{"formula": "germanium-I", "case": "substitutional Ag impurity, overall spin moment 1 μB when the defect charge is -2, 0 μB when it is -3", "xc": "HSE06 hybrid DFT", "remark": "such values missed their lab check", "structural relaxation energy of the q = -2 state from the atomic positions of the q = -3 state [eV]": 0.09, "Huang–Rhys factor in charge state -2, starting from the geometry of charge state -3": 8.0, "ħω_eff, charge state q = -2, along the -2/-3 configuration coordinate [meV]": 11, "structural relaxation energy of the q = -3 state from the atomic positions of the q = -2 state [eV]": 0.09, "Huang–Rhys factor in charge state -3, starting from the geometry of charge state -2": 8.5, "ħω_eff, charge state q = -3, along the -2/-3 configuration coordinate [meV]": 11}
{"formula": "BBB(ads) → B2(ads) + B(ads) on RhAl(110) with mixed Al/Rh termination", "xc": "RPBE//rev-vdW-DF2", "remark": "not checked against measurements", "surface reaction energy ΔE, each adsorbate in its own cell [eV]": 0.58}
{"formula": "Si-substituted Cu(111) (one host atom replaced in the top layer)", "xc": "rev-vdW-DF2", "remark": "this method missed its lab check on pure metals", "substitution energy of Si for Cu relative to bulk Si and bulk Cu [eV]": -0.54, "segregation energy E_seg with respect to the same type of site at a depth of 4.1 Å (negative if this site is favoured) [eV]": -0.29}
{"formula": "dissociative electron ionisation of an isolated YBr2(NH2) molecule into YBr2⁺, neutral NH2 and 2 outgoing electrons", "xc": "CCSD(T)//ωB97X-D3(BJ)", "remark": "not checked against measurements", "0 K thermochemical threshold energy [eV]": 10.99}
{"formula": "hydrogen-terminated silicon (111) with one Si-H bond per top-layer atom", "case": "etch step (*Si)3Si• + PF5(g) → (*Si)3SiF + PF4(g) (the dangling bond taking F from PF5), 1.15 nm² surface cell", "xc": "r2SCAN+rVV10", "zero-point vibrational energy (ZPVE) correction to the barrier height from the adsorbed state [eV]": -0.06, "zero-point correction to the barrier measured from the separated reactants [eV]": -0.06, "zero-point vibrational energy (ZPVE) correction to the pre-reaction adsorption energy [eV]": 0, "ΔE_ZPE (separated reactants → separated products) [eV]": -0.06}
{"formula": "a free-standing (001) film of 6 cation layers cut from monoclinic (P21/c) ZrO2", "case": "in-plane lattice relaxed, with areas as cut, bare", "xc": "one-shot HSE06 on r2SCAN+rVV10 orbitals and geometries", "remark": "not checked against measurements; the film left that phase as it relaxed, and what it became depends on the search; the k-mesh can miss a band edge", "ionization energy averaged over both surfaces [eV]": 9.04, "mean of the top- and bottom-surface EAs [eV]": 3.18, "computed energy band gap (counting any surface states) [eV]": 5.87}
{"formula": "a-In–Ga–Zn–O with cation ratio In:Ga:Zn = 2:1:1", "case": "Zn atom (neighbours O at 1.94, 2.04 and 2.06 Å; H at 1.65 Å; nearest metal Zn at 2.82 Å; 1.65 Å from the defect) at an O vacancy holding one H (charge +1; as H on metal; the missing O was bonded to 2 In and 2 Zn; nearest metals Zn at 1.8 Å, Zn at 2.0 Å, In at 2.3 Å, In at 2.6 Å and Ga at 3.4 Å)", "xc": "LAK ΔSCF on r2SCAN geometries", "remark": "not checked against measurements; a learned potential made the glass; without the cell's charged background, about 0.2 eV higher per unit of positive charge", "Zn 2p core-level shift (CLS) from the mean Zn binding energy in the pristine film [eV]": 0.89}
{"formula": "a-In–Ga–Zn–O with cation ratio In:Ga:Zn = 5:1:3", "case": "O atom (neighbours In at 2.13 Å (which has 5 O), In at 2.14 Å (5 O), In at 2.21 Å (6 O), In at 2.24 Å (6 O); 3.0 Å from the defect) at interstitial H (charge -1; as H on metal; nearest metals In at 2.0 Å, In at 2.0 Å, Zn at 2.4 Å, Zn at 2.8 Å and In at 3.6 Å)", "xc": "LAK ΔSCF on r2SCAN geometries", "remark": "not checked against measurements; a learned potential made the glass; usually not the lowest form at this charge; without the cell's charged background, about 0.2 eV higher per unit of positive charge", "O 1s core-level shift (CLS) from the mean O binding energy in the pristine film [eV]": -0.03}